First-principles data

According to r2SCAN+rVV10, the (100) surface of Mg$_{2}$(CH$_{2}$O$_{2}$N)(BO$_{3}$) [#5] has an ionization energy of 6.52 eV.

At the r²SCAN level, GaIr$_{2}$NiMn$_{4}$ [#119] shows a largest atomic moment of 3.68 μB, a magnetisation of 0.06 T, a size of the spin polarisation at Fermi level of 9 % and a lead of parallel spins over the best other order of -278 meV per magnetic atom.

According to PBEsol+DMFT at 600 K with no U on the anions and a fixed double counting, GaNiS$_{2}$ [#24] (double counting: fixed, bands: pbesol, kelvin: 600) has a magnetic ions' share of the states at the poorer edge of the gap by DMFT, taken as 0 if there is no gap or a wide band sets it of 63 %.

According to GGA-PBEsol, Mo$_{9}$Ge [#11] has a formation energy of -0.03 eV/atom.

According to HSE06, CuO [C2/c] has a formation energy of -0.62 eV/atom. In experiments on CuO (monoclinic, C2/c), the formation enthalpy is -157.3 kJ/mol.

At the PBEsol+DMFT at 600 K with a fixed double counting, paramagnetic level, V$_{6}$Cu$_{2}$O$_{15}$ [#12] (double counting: fixed, bands: pbesol, kelvin: 600) shows a paramagnet's gap by DMFT of 0.0 eV, a mass enhancement by DMFT of 1.58, an electronic heat capacity coefficient γ by DMFT, per formula unit of 32.9 mJ/(mol K²), a paramagnet's largest lasting local moment along one axis by DMFT of 0.39 μB and a largest instantaneous local moment along one axis by DMFT of 1.57 μB.

At the r2SCAN+U level, MnZnF$_{4}$ [#109] shows a formation energy of -2.77 eV/atom.

At the r²SCAN level, TiGa$_{2}$O$_{5}$ [#15] shows a net magnetic moment of 0.00 μB/atom.

According to r2SCAN+rVV10, the (103) surface of Mn$_{2}$KAsTe [#107] has a surface energy of 0.56 J/m2.

According to r²SCAN, the (001) face of K5Ag6TbCu2F32 [P2] has a surface energy of 0.89 J/m2.

At the HSE06 level, Cu$_{3}$Na$_{2}$O$_{4}$ [#12] shows a volume of 11.1 Å³/atom.

According to optB86b-vdW, Cu$_{3}$Te$_{4}$Cl$_{4}$ [#64] has a volume of 25.9 Å³/atom.

According to r2SCAN+U, BaFe3AsO7 [R-3m] has a gain of the lowest order found, collinear or not, over the try's own of 20.0 meV per magnetic atom, a gain of a non-collinear order with the crystal held of 24.5 meV per magnetic atom, an angle between the nearest spins that lie on no one line of 120 °, a gain of a non-collinear order over the lowest collinear one of 20.0 meV per magnetic atom, a gain of a non-coplanar order over the lowest flat or collinear one of 0.0 meV per magnetic atom and a lead of the lowest order, collinear or not, over parallel spins of 221 meV per magnetic atom.

At the r²SCAN level, Co3PdAs2 [P4mm] shows a net magnetic moment of 0.00 μB/atom.

At the r2SCAN+rVV10 level, Bi$_{2}$VLu [#63] shows a volume of 26.4 Å³/atom.

At the r2SCAN+U level, AgFe5O8 [P4332] shows a bulk modulus of 189 GPa.

According to r²SCAN, hexagonal GaYO$_{3}$ [#185] has a calculated least direct gap of 3.67 eV.

According to r2SCAN+U, CrScF$_{5}$ [#12] has a volume of 14.7 Å³/atom.

At the r2SCAN+rVV10 level, Fe$_{2}$S$_{3}$ [#36] shows a density of 3.34 g/cm³, an energy above competing phases of 116 meV/atom and a cohesive energy of 4.26 eV/atom. In the lab, Fe2S3 (cubic) shows a density of 4.246 g/cm³.

According to r2SCAN+rVV10, La2TiAu4O2 [P21/m] has a volume of 18.8 Å³/atom.

At the r2SCAN+U level, Mn$_{3}$MgCu$_{2}$O$_{8}$ [#212] shows a bulk modulus of 166 GPa.

At the diffusion Monte Carlo on cohesion (with LDA's fixed nodes, against r2SCAN) level, Be6SiC4 [P-4m2] shows a correction by diffusion Monte Carlo to the cohesive energy of -0.24 eV per atom.

According to r2SCAN+U, TaTiO$_{3}$ [#1] has a largest atomic moment of 0.73 μB and a magnetisation of 0.00 T.

According to r²SCAN, NiCoSi$_{4}$ [#123] has a volume of 12.6 Å³/atom.